First-principles data

| Compound | Case | Theory | Remark | Result |
|---|---|---|---|---|
| adsorbate-free Ge(100) with tilted dimers in a p(2×2) arrangement | band of the antisymmetric Si-C stretch of CH3 bonded to Si (mixed with the rock of CH3 bonded to Si; one mode per cell) at the reacting site after the step SiMe3(NMe2) → SiMe3* + NMe2*, A_cell = 1.3 nm² | rev-vdW-DF2 | the product may have lower forms | mean length of the stretching bonds 1.884 Å |
| clean Si0.75Ge0.25(001)-2×1 | band of the Si-P stretch of PH2 bonded to Si (mixed with the motion of the slab's own bonds; one mode per cell) at the reacting site after the step PH3(g) → PH2* + H* (at the two atoms of one dimer (bare Si and bare Si)), 2.4 nm² cell | rev-vdW-DF2 | the product may have lower forms | mean length of the stretching bonds 2.285 Å |
| β-phase Si₃N₄ (0001) surface with areal densities of 6.0 NH₂/nm² and 6.0 NH/nm² | band of the C-H stretch of CH3 bonded to N (mixed with the symmetric C-H stretch of CH3 bonded to N; the lower in wavenumber of 2 such; one mode per cell) at the reacting site before the step N-Hf(NH2)(NMe2)2* + NH3 → N-Hf(NH2)2(NMe2)* + HNMe2 (earlier: Hf(NMe2)4 binds at N-H and loses NMe2 as HNMe2, then NH3 replaces the grafted group's NMe2 with NH2, releasing HNMe2), A_cell = 1.5 nm² | r2SCAN+rVV10 | - | mean length of the stretching bonds 1.105 Å; Cartesian force constant between the bond's two atoms (along the bond) 26.1 eV/Å²; share of the named motion in the band 72 % |
| α-cristobalite SiO2(101) with 4.9 single silanols per nm² | band of the antisymmetric Ga-C stretch of CH3 bonded to Ga (one mode per cell) at the reacting site after the step O-SiMe3* + GaMe3 → O-GaMe2* + SiMe4 (earlier: SiMe3(NMe2) binds at O-H and loses NMe2 as HNMe2), 1.6 nm² cell | r2SCAN+rVV10 | the product may have lower forms | mean length of the stretching bonds 1.947 Å; Cartesian force constant between the bond's two atoms (along the bond) 12.8 eV/Å² |
| uncovered (110) face of tungsten | band of the W-O stretch of O bonded to C and two W (mixed with the skeletal bend at C bonded to O, Ru and three W; one mode per cell) at the reacting site after the step Ru(dmbd)(CO)3 → Ru(dmbd)(CO)2* + CO* (dmbd = 2,3-dimethylbutadiene), A_cell = 1.1 nm² | rev-vdW-DF2 | the product may have lower forms | mean length of the stretching bonds 2.243 Å |
| otherwise hydrogen-saturated 2×1 silicon (001) surface | band of the antisymmetric Si-C stretch of C bonded to four Si (mixed with the rock of SiH2 bonded to C and Cl; the higher in wavenumber of 2 such; one mode per cell) at the reacting site after the step SiH2Cl2(g) → SiH2Cl* + Cl* (at the two atoms of one dimer (bare Si and bare C)), A_cell = 2.4 nm² | DFT-PBEsol | the product may have lower forms | mean length of the stretching bonds 1.982 Å |
| bixbyite In₂O₃(111) hydroxylated to 3.4 bridging OH groups per nm² | band of the antisymmetric Hf-Cl stretch of Cl bonded to Hf (mixed with the antisymmetric In-O stretch of O bonded to Hf and three In; the higher in wavenumber of 2 such; one mode per cell) at the reacting site after the step O-H* + HfCl4 → O-HfCl3* + HCl, A_cell = 1.8 nm² | rev-vdW-DF2 | the product may have lower forms | mean length of the stretching bonds 2.359 Å |
| uncovered (111) face of rhodium | band of the C-H stretch of CH3 bonded to N (the lower in wavenumber of 2 such; 2 modes per cell) at the reacting site after the step SiMe3(NMe2) → SiMe3* + NMe2*, A_cell = 1.0 nm² | rev-vdW-DF2 | the product may have lower forms | mean length of the stretching bonds 1.114 Å |
| amorphous InGaZnO4 with 6.9 OH per nm² | band of the O-H stretch of hydrogen-bonded OH bonded to two Zn (one mode per cell) at the reacting site after the step O-HfCl3* + H2O → O-HfCl2(OH)* + HCl (earlier: HfCl4 binds at O-H and loses Cl as HCl), 1.2 nm² cell | r2SCAN+rVV10 | one small patch, and a learned potential made the glass; other bonds also changed, which the equation doesn't show; the product may have lower forms | mean length of the stretching bonds 0.975 Å; Cartesian force constant between the bond's two atoms (along the bond) 43.7 eV/Å²; hydrogen-bond length from H to O 1.98 Å |
| hydroxylated α-Al₂O₃(0001) slab bearing 15.3 bridging OH per square nanometer of surface | band of the O-H stretch of weakly hydrogen-bonded OH bonded to two Al (2 modes per cell) at the reacting site before the step O-H* + (O)2MoF4* → (O)3MoF3* + HF (earlier: MoF6 binds at O-H and loses F as HF, then the grafted group loses F as HF to another O-H), A_cell = 1.4 nm² | DFT-PBEsol | - | mean length of the stretching bonds 0.973 Å |
| uncovered (0001) face of ruthenium | band of the antisymmetric N-C stretch of CH bonded to two C and N (mixed with the rock of CH3 bonded to C; one mode per cell) at the reacting site after the step SiH3(NiPr2) → SiH3* + NiPr2*, A_cell = 1.0 nm² | rev-vdW-DF2 | the product may have lower forms | mean length of the stretching bonds 1.476 Å |
| uncovered (111) face of aluminum | band of the symmetric C-H stretch of CH3 bonded to N (mixed with the antisymmetric C-H stretch of CH3 bonded to N; 8 modes per cell) at the reacting site after the step Hf(NMe2)4 → Hf(NMe2)3* + NMe2*, A_cell = 1.1 nm² | rev-vdW-DF2 | the product may have lower forms | mean length of the stretching bonds 1.111 Å |
| uncovered (111) face of iridium | band of the antisymmetric C-H stretch of CH3 bonded to N (2 modes per cell) at the reacting site after the step SiMe3* → SiMe2* + Me* (earlier: SiMe3(NMe2) dissociates at its bond to NMe2), A_cell = 1.0 nm² | rev-vdW-DF2 | the product may have lower forms | mean length of the stretching bonds 1.105 Å |
| hydroxylated monoclinic HfO₂(1̄11) with terminal and bridging OH densities of 2.3 and 2.3 nm⁻² respectively | band of the O-H stretch of OH bonded to two Hf (one mode per cell) at the reacting site after the step O-H* + O-MoO2Cl* → (O)2MoO2* + HCl (earlier: MoO2Cl2 binds at O-H and loses Cl as HCl), A_cell = 1.3 nm² | rev-vdW-DF2 | other bonds also changed, which the equation doesn't show; the product may have lower forms | mean length of the stretching bonds 0.970 Å |
| GaN(101̄0) with all Ga on-top sites singly occupied by NH₂ and all N on-top sites by H | band of the Hf-N stretch of NH bonded to Ga and Hf (mixed with the Ga-N stretch of NH bonded to Ga and Hf; one mode per cell) at the reacting site after the step N-H* + HfCl4 → N-HfCl3* + HCl, A_cell = 1.0 nm² | DFT-PBEsol | the product may have lower forms | mean length of the stretching bonds 1.948 Å |